DFT results

Calculations on CsTl2NbTe4 (space group I-42m) with HSE06 hybrid DFT yield a unit-cell parameter a of 8.396 Å, a lattice parameter c of 9.360 Å, a ρ of 5.763 g/cm³, an average nearest-neighbor distance of 2.963 Å and a mean Te NN distance of 2.602 Å.

Calculations on neutral Mn_Ca in a sheet of Ca2MnBr6 (27-atom simulation cell) with DFT-LDA yield an ionisation energy of 6.80 eV.